r2SCAN+rVV10 run on amorphous SiO2 slab bearing 4.1 OH per square nanometer of surface, band of the rock of CH3 bonded to Si (mixed with the antisymmetric Si-C stretch of CH3 bonded to Si; the 3rd highest in wavenumber of 3 such; one mode per cell) at the reacting site after the step O-H* + SiMe3(NMe2) → O-SiMe2(NMe2)* + CH4, computational cell 1.5 nm² in area (remark: one small patch, and a learned potential made the glass; noisy force constants; the product may have lower forms) finished: assigned motion's contribution to the vibrational band = 59 %
PBE0-D3(BJ)/SMD//B3LYP-D4 run on tin silicate model compound Si(OH)3-OSn(OH)3 undergoing Si–O cleavage by OH⁻ in aqueous medium, 3 added explicit waters, c(etchant) = 1 mol/L, along the associative path (remark: this method missed its lab check; includes the metal's uptake of water; the metal may hold too few waters; forms with a further bridge, which can be much lower, were left out) finished: Gibbs free energy of association of the separated reactants into the reactant complex at 25 °C = -78.9 kJ mol⁻¹, ΔG_TS1 vs. isolated reactants (Si–O bond making plus 2 H transfers, T = 25 °C) = 17.6 kJ mol⁻¹, free energy ΔG of the reaction intermediate referenced to infinitely separated reactants (adduct, 25 °C) = -24.8 kJ mol⁻¹, Gibbs energy of the Si–O cleavage transition state (TS2) at 25 °C measured from the reactants at infinite separation = -18.9 kJ mol⁻¹, Gibbs free energy of the product complex relative to the separated reactants at 25 °C = -74.9 kJ mol⁻¹
B2GP-PLYP-D3(BJ)//ωB97X-D3(BJ) run on gas-phase dissociative electron attachment e⁻ + TiF4(SMe2) → TiF4⁻ + Me2S (remark: not checked against measurements) finished: thermodynamic energy threshold E_thr at 0 K = -1.04 eV
RPBE ΔSCF on r2SCAN+rVV10 geometries run on bare Rh(111) surface, Ge atom (in GeH; bonded to H, and to 3 Rh of the surface) of reacted GeH4 (split into GeH (on Rh) and 3 × H (on Rh)), at a coverage of 1.01/nm² (remark: its lab check passed, but had no case like this; a 3p hole stands in for the 3d one; other products may be lower) finished: binding energy E_b of the germanium 3d5/2 level with respect to the Fermi energy after calibration to one experimental line = 29.02 eV
r2SCAN+rVV10//rev-vdW-DF2 run on cyclo[C(CH2CH3)CH2CH2CHCH] adsorbed on Al/Ir-terminated IrAl(110) (remark: the same calculation in rev-vdW-DF2 missed its lab check) finished: E_f (vs. CH4(g), H2(g)) = 5.66 eV
HSE06 hybrid DFT run on monoclinic HfO2 (P21/c), Si on Hf's site, net spin 1 μB at charge +1 and 0 μB at charge 0 finished: (1+/0) charge transition level above the VBM = 0.70 eV, (1+/0) charge transition level below the CBM = 5.02 eV
transition-state theory on r2SCAN+rVV10 (no better than guessing on published processes) run on TiN(100) (bare) versus OH-terminated a-Al2O3 at 7.2 per nm², initial uptake of bis(tert-butylimido)bis(dimethylamido)molybdenum after the inhibitor pyridine (100 Pa; a full layer wherever it stays), precursor gas at 10 Pa (remark: this method missed its lab check on sticking probabilities; first steps on ideal surfaces, not a film's selectivity; one patch of a glass that a learned potential made; the slab has a lower form; this approach missed its lab check on selectivity; uptake on TiN(100) may be too low) finished: orders of magnitude in uptake-rate ratio, TiN(100) over Al2O3, at 150 °C = -51.0, orders of magnitude in uptake-rate ratio, TiN(100) over Al2O3, at 250 °C = -43.4, orders of magnitude in uptake-rate ratio, TiN(100) over Al2O3, at 350 °C = -37.6
optB88-vdW//r2SCAN+rVV10 run on bare Cu(111), reaction Si(nBu)(OH)3 → C4H11O3Si* + H* (by C-H scission; Si(nBu)(OH)3 = butyltrihydroxysilane), 0.88 nm² cell (remark: r2SCAN+rVV10 missed its lab check on barriers; crowded by its periodic images) finished: activation energy from the adsorbed state = 1.63 eV, transition-state energy referenced to the reactants at infinite separation = 0.64 eV